Calculated properties

crystal; space group; theory; result; experiment
BaPuO3; Pm-3m; r²SCAN; "mass density 8.41 g/cm³; energy relative to competing phases 46 meV/atom; cohesive energy (E_coh) 6.05 eV atom⁻¹"; density 8.52 g/cm³ (cubic)
TlMnTe2; P-3m1; r²SCAN; volume 29.4 Å3/atom; -
ThUSb2As2; I4/mmm, tetragonal; r2SCAN+rVV10; "max. atomic moment 2.10 μB; μ_0M_s 0.00 T; spin polarization ratio at the Fermi energy (absolute value) 0.0 %; FM stabilisation energy against the most favourable competing order -87 meV per magnetic atom"; -
CoWO2F4; C2, monoclinic; GGA-PBE; net spin moment 0.38 μ_B/atom; -